According to DFT-LDA, (101)-twinned MnP-type NiSi with Ni replaced by Mn at the twin boundary (number of solute atoms per unit GB area = 1.98 nm⁻²) (remark: a lower structure may exist; the solute's site lies off the boundary plane) has a local magnetic moment on the Mn solute of 2.56 μ_B.

According to binary-encounter-Bethe (BEB) theory on Hartree-Fock orbitals with an ωB97M-V threshold, gaseous TeCl(NEt2) (name: chloro(diethylamido)tellurium) (remark: not checked against measurements) has a total ionisation cross section σ$_{ion}$ for 70 eV electrons of 20.5 Å², a total ionisation cross section σ$_{ion}$ for 100 eV electrons of 19.7 Å², a total ionisation cross section σ$_{ion}$ for 200 eV electrons of 15.3 Å², a total ionisation cross section σ$_{ion}$ for 500 eV electrons of 8.83 Å² and a total ionisation cross section σ$_{ion}$ for 1000 eV electrons of 5.31 Å².

According to RPBE at r²SCAN's lattice, B on Al's site next to B on Al's site in wurtzite AlN (space group P63mc) (charge +1, C1 symmetry) has a mean bond length d_B–N over 3 bonds of the defect B that forms the shortest single B–N contact of 1.527 Å and a ⟨d(B–N)⟩ (3 neighbors, defect B with the larger minimum B–N distance) of 1.628 Å.

At the r²SCAN+rVV10 level, the band of the bend of OH bonded to Si (mixed with the Si-O stretch of OH bonded to Si; motion of the slab's own bonds; the 3rd highest in wavenumber of 3 such; one mode per cell) at the reacting site after the step Ta-O-H* + HfCl4 → Ta-O-HfCl3* + HCl (earlier: TaCl5 binds at O-H and loses Cl as HCl, then H2O replaces the grafted group's Cl with OH, releasing HCl (four times)) on hydroxylated (101) face of α-cristobalite SiO$_{2}$ with 4.9 OH nm⁻² present as single silanols (supercell cross-section 1.6 nm²) (remark: not checked against measurements; the product may have lower forms) shows an out-of-plane IR intensity per cell of 52 km/mol.

According to r²SCAN ΔSCF on r²SCAN+rVV10 geometries, a Zn atom (in C2H5Zn; bonded to C, and to As of the surface) of the adsorbed product of the step ZnEt2 → ZnEt* + Et* on clean InAs(110) surface (θ = 0.64 nm⁻²) (remark: its lab check passed, but had no case like this; its calibration, in a metal, may not carry over; the product may have lower forms) has a Zn 2p3/2 core-level binding energy (CLBE, from the surface's pre-adsorption vacuum level, aligned to one measured peak) of 1027.28 eV.

According to DFT-LDA, polar orthorhombic (Pca21) HfO2 with Y on 6.25% of the cation sites and V on 6.25% of the cation sites (stress-free, one quasi-random Hf28Y2V2O64 cell, uniform polarization reversal through the tetragonal structure) (remark: the same calculation in r2SCAN+rVV10 missed its lab check; the tetragonal structure is distorted; real films switch at far lower fields) has an intrinsic E$_{c}$ from the steepest slope of the path (forward) of 10.7 MV/cm and an intrinsic coercive field for backward switching, from the steepest slope of the energy path of 14.6 MV/cm.

According to r²SCAN+rVV10 + harmonic transition-state theory on rescaled r²SCAN geometries and vibrations, S$_\text{i}$ diffusion in tungsten mononitride (space group Pm$\bar{3}$m) (S on the N sublattice in equilibrium, displaced N ejected, ambient 1 bar H$_{2}$S plus 1 bar H$_{2}$, dilute-limit, compound formation neglected) (remark: not checked against measurements; the lowest interstitial has a host atom off its site, which may take a high barrier to reach; in the undisturbed crystal it would dissolve less, bind to vacancies more strongly and perhaps move faster; one saddle of the network is mostly a move of host atoms, with an assumed prefactor; a lower path may have been missed) has a log10 permeability in atoms/(m·s) at 100 °C of -82.7, a log10 permeability in atoms/(m·s) at 400 °C of -37.2 and a log10 permeability in atoms/(m·s) at 800 °C of -16.0.

According to harmonic transition-state theory on r²SCAN+rVV10//rev-vdW-DF2, the reaction Mo((CH3)3CN)2Cl2* + O* → Mo(CH3C(CH2)(CH3)N)((CH3)3CN)Cl2* + OH* on Mo(110) precovered with 9.1 O per nm² (1.75 nm² cell) (remark: the same calculation in rev-vdW-DF2 missed its lab check on clean surfaces' barriers; an adsorbed state may be short-lived; it may split as it lands; may be too fast, as any rise to the separated fragments isn't counted) has a log10(k$_{f}$/s⁻¹) at 200 °C, per site at unit coverages of -5.1, a log10(k$_{f}$/s⁻¹) at 300 °C, per site at unit coverages of -2.2 and a log10(k$_{f}$/s⁻¹) at 400 °C, per site at unit coverages of -0.1.

According to CCSD(T)//ωB97X-D3(BJ), the gas-phase dissociative ionization e⁻ + CrO2H(NMe2) → CrO2H⁺ (rearranged) + NMe2 + 2 e⁻ (remark: not checked against measurements; some of this molecule's thresholds have a large triples correction; spin-contaminated) has a reaction threshold energy from thermochemistry at 0 K of 11.34 eV.

According to B3LYP-D4/C-PCM, the second transition state in the aqueous cleavage of the Hf-O bond of Hf(OH)3-OHf(OH)3 (a cluster model of HfO2) by H3PO4 (2 further explicit waters, etchant at 1 mol/L, a path on which the metal first binds the new group; at this point: H transfer) has a Hf–O distance to the leaving group of 2.017 Å and an imaginary frequency (absolute value) of 572 1/cm.

According to HSE06 on r²SCAN geometries, an In atom (bonded to 4 O; to 6 O without the defect; 2.71 Å from the defect) at an O vacancy holding one H (charge -1; as H on metal; the missing O was bonded to 4 In; nearest metals In at 1.6 Å, In at 2.0 Å, In at 2.3 Å, In at 2.7 Å and In at 3.8 Å) in amorphous phase of In-Ga-Zn-O with 4:1:1 cation stoichiometry (remark: such values missed their lab check, which had only other elements; a learned potential made the glass; it may ionize in a larger cell; metals trap two of the electrons, and in HSE06 such forms are almost never as stable as charge +1) has a C_Q(¹¹⁵In) of -176 MHz.

At the hybrid DFT (HSE06) level, Ga on Si's site next to interstitial Ni in diamond cubic Si (space group Fd-3m) (charge 0, spin 1/2, about Cs symmetry, nucleus: Ga with 4 Si at 2.36 to 2.55 Å and 1 Ni at 2.37 Å, part of the defect, 2.37 Å from the atom with the most spin) (remark: the isotropic part lacks core polarization) shows a smallest-magnitude principal value of the ⁶⁹Ga hyperfine tensor of -28.8 MHz, a gallium-69 hyperfine parameter along the principal axis of second-strongest coupling of -33.4 MHz and a largest-magnitude principal value of the ⁶⁹Ga hyperfine tensor of 72.1 MHz.

At the rev-vdW-DF2 level, CH$_{3}$CH(CH$_{2}$)CH$_{3}$ loss from adsorbed Cu(CH$_{3}$CH(CH$_{2}$)CH$_{3}$) to give Cu* + CH$_{3}$CH(CH$_{2}$)CH$_{3}$* on Al/Cu-terminated η2-CuAl(001) (b < c < a setting) (remark: this method missed its lab check) shows an E$_{a}$ from the adsorbed reactant of 0.70 eV.

At the RPBE level, an individual Cr atom on the (0001) surface of Os (remark: the same calculation in r2SCAN+rVV10 missed its lab check on metal adatoms; functionals disagree on its spin) shows an atomic adsorption energy with respect to the isolated atom (negative means binding) of -3.071 eV.

According to HISS, F on O's site in amorphous In-Zn oxide (In:Zn = 1:2) (mean over sites) (remark: a learned potential made the glass; not checked against measurements; a lower hop is often missed; one hop doesn't show how mobile it is) has a smallest single-hop migration energy barrier for F at charge +1 of 1.25 eV.

At the TASK on r²SCAN geometries level, Lu-doped ZnO (P63mc, 1.39% of Zn sites substituted, 5.9×10²⁰ cm⁻³) (periodically repeated neutral dopants, lattice constants fixed at the undoped r2SCAN values, no SOC) (remark: the same calculation in HSE06 missed its lab check) shows a Moss–Burstein shift from rigid-band filling of the pure host to the same electron concentration of 0.882 eV, an electron optical mass (pristine host, rigid-band model, same carrier concentration) of 0.398 m₀ and an unscreened plasma energy E$_{p}$ for an equal density of conduction electrons in the frozen band structure of the undoped crystal of 1.43 eV.

At the rev-vdW-DF2 with HSE06 band edges level, chromium at the aluminum position (Cr$_\text{Al}$) in ordered AlSb$_{0.125}$As$_{0.875}$ (space group F$\bar{4}$3m) (ordered alloy, 16e site, 3 As + 1 Sb neighbours at a mean 2.49 Å, pure elements as reservoirs) (remark: not checked against measurements) shows an E$_{form}$ (E$_{F}$ at midgap) of 2.04 eV and a stable charge state q at midgap E$_{F}$ of 0.00 e.

At the ωB97M-V/C-PCM//B3LYP-D4 level, the aqueous-phase reaction of H2O with Ge(GeH$_{3}$)(OH)$_{2}$-GeH$_{3}$ (Ge cluster model) that breaks the Ge-Ge bond (extra explicit H2O: 6, medium: pure water, mechanism: direct with no adduct) (remark: this method missed its lab check; in ωB97M-V/SMD it lies below a neighboring minimum, so is no barrier from that side) shows a free energy of the hydrogen-transfer transition state TS2 with respect to the isolated reactants at 25 °C of 118.9 kJ/mol.

At the DFT (r2SCAN) level, a Zn atom (bonded to 5 O; 3.38 Å from the defect) at an O vacancy (charge 0; the missing O was bonded to 1 Ga and 2 Zn; nearest metals Ga at 1.5 Å, Zn at 1.5 Å, Zn at 2.1 Å, Ga at 3.2 Å and Zn at 3.4 Å) in amorphous oxide of Ga and Zn in the atomic ratio 1:2 (remark: such values missed their lab check; a learned potential made the glass) shows a ⁶⁷Zn quadrupole coupling C_Q (eQV_zz/h) of -23.3 MHz and an electric-field-gradient (EFG) asymmetry η of 0.78.

At the hybrid DFT (HSE06) level, N on O's site next to N on O's site in monoclinic ZrO2 (space group P21/c) (charge +3, spin 1/2, on the O site with 3 Zr at a mean 2.09 Å and the O site with 3 Zr at a mean 2.09 Å, about C1 symmetry, nucleus: O with 4 Zr at 2.13 to 2.33 Å, 2.83 Å from the atom with the most spin) shows a ¹⁷O HFC principal value A$_{ii}$ (lowest in magnitude) of 0.01 MHz, a ¹⁷O principal hyperfine coupling constant (middle by magnitude) of -0.22 MHz, a largest-magnitude principal value of the ¹⁷O hyperfine tensor of -7.06 MHz and a core contribution to the ¹⁷O Fermi contact term of 1.57 MHz.

At the r²SCAN on HSE06 geometries level, a molybdenum interstitial (Mo$_\text{i}$) in 4H-carborundum (space group P6$_{3}$mc) (4H polytype, charge +1, spin 1/2, about C3v symmetry, nucleus: C with 4 Si at 1.83 to 2.06 Å and 1 Mo at 2.19 Å, 2.19 Å from the atom with the most spin, mean of 3 alike) (remark: in a test radical the isotropic part was over 25% off the all-electron value) shows a ¹³C isotropic hyperfine parameter a$_{iso}$ of 5.42 MHz and a ¹³C anisotropic hyperfine parameter b (A∥ = a + 2b) of 5.63 MHz.

According to PBEsol ΔSCF on r²SCAN+rVV10 geometries, a Si atom (bonded to 3 I, and to O of the surface) of intact adsorbed SiI4 on hydroxylated monoclinic HfO$_{2}$($\bar{1}$11) surface (2.3 terminal OH/nm², 2.3 bridging OH/nm²) (θ = 0.76 nm⁻²) (remark: its lab check passed, but had no case like this; partly dissociated, with a bond stretched by over 18%; at best metastable, as a reacted form is lower) has a Si 2p3/2 core-level binding energy (CLBE, from the surface's pre-adsorption vacuum level, aligned to one measured peak) of 107.64 eV.

At the DD-PBE0 on HSE06 geometries level, a manganese interstitial (Mn$_\text{i}$) in diamond-cubic germanium (at the measured lattice, charge +1, spin 2, about C3v symmetry, nucleus: Ge with 4 Ge at 2.43 to 2.51 Å and 1 Mn at 2.59 Å, 2.59 Å from the atom with the most spin, mean of 3 alike) (remark: the isotropic part lacks core polarization) shows an isotropic hyperfine coupling A$_{iso}$ of the ⁷³Ge nucleus of 1.17 MHz and an anisotropic ⁷³Ge hyperfine coupling constant b (A∥ = a + 2b) of 0.53 MHz.

At the ωB97M-V//r²SCAN+rVV10 level, the reaction AsH2C(CH3)3(g) → AsHC(CH3)3* + H* (dissociative adsorption; AsHC(CH3)3 goes to the In atom and H to the Sb atom) at two bonded surface atoms (bare In and bare Sb) on clean InSb (110) (periodic surface cell, 1.80 nm²) (remark: r2SCAN+rVV10 missed its lab check on barriers) shows an activation barrier relative to the adsorbed state of 1.67 eV, an apparent barrier referenced to separated reactants of 0.70 eV and a reverse barrier of 1.34 eV.